Calculations on La5Mo2O12 (P1, No. 1) (calculated at 600 K) with r2SCAN+U yield a 50% quantile of the κ_L-weighted phonon frequency distribution for a 100 nm grain size of 58 cm-1 and a 90% quantile of the κ_L-weighted phonon frequency distribution for a 100 nm grain size of 172 cm-1.
With r2SCAN+rVV10, we obtain for chalcopyrite GaInSb2 an α_V/3 at 100 K of 3.5 10⁻⁶/K, an α_V/3 at 200 K of 5.7 10⁻⁶/K, an α_V/3 at 300 K of 6.2 10⁻⁶/K, an α_V/3 at 400 K of 6.4 10⁻⁶/K, an α_V/3 at 500 K of 6.5 10⁻⁶/K and an α_V/3 at 700 K of 6.6 10⁻⁶/K.
With HSE06, we obtain for rocksalt erbium bismuthide an undoped Seebeck coefficient at 300 K in the density-of-states scattering model of -1 μV K⁻¹, an undoped Seebeck coefficient at 600 K in the density-of-states scattering model of -1 μV K⁻¹ and an undoped Seebeck coefficient at 900 K in the density-of-states scattering model of 0 μV K⁻¹.
With r2SCAN + SOC, we obtain for holes in the valence band of B6Ba2O12Sr (R-3c, No. 167) an absolute Seebeck coefficient S(T = 600 K) at doping level N = 1e+18 cm⁻³ of 755 μV K⁻¹, an absolute Seebeck coefficient S(T = 600 K) at doping level N = 1e+19 cm⁻³ of 557 μV K⁻¹, an absolute Seebeck coefficient S(T = 600 K) at doping level N = 1e+20 cm⁻³ of 358 μV K⁻¹ and an absolute Seebeck coefficient S(T = 600 K) at doping level N = 1e+21 cm⁻³ of 154 μV K⁻¹.
With r2SCAN, we obtain for BaNiNpS3 (Cmcm) an averaged Ba self-IFC of 67 N/m, an averaged Ni self-IFC of 78 N/m, an averaged Np self-IFC of 188 N/m and an averaged S self-IFC of 111 N/m.
Calculations on Au2BaGeS4 (C222_1, No. 20) (calculated at 300 K) with r2SCAN yield a 100 × F_cubic/F_harmonic at classical thermal displacements of 19, a percent 4-phonon contribution to τ⁻¹ of heat-carrying phonons of 12 and a 100 × κ_C/(κ_P + κ_C) of 9.
In the lab, Y2O3 (C2/m) shows a refractive index of 1.97 (B, at 589 nm). In the lab, Y2O3 (Ia-3) shows an electronic permittivity of 3.7 (from n squared). Calculations on monoclinic yttrium oxide with r2SCAN yield a high-frequency dielectric constant of 4.03, an ionic dielectric constant of 16.6, a refraction index of 2.01, a n_max − n_min of 0.040, an electronic zero-frequency reflectivity R(0) of 0.112 and an electronic polarizability volume of 8.25 Å³ per formula unit.
With r2SCAN+U, we obtain for ilmenite-type sodium manganese trichloride (calculated at 300 K) an a-axis lattice thermal conductivity of 1.5 W m-1 K-1, a b-axis lattice thermal conductivity of 1.5 W m-1 K-1 and a lattice part of the thermal conductivity along c of 1.1 W m-1 K-1.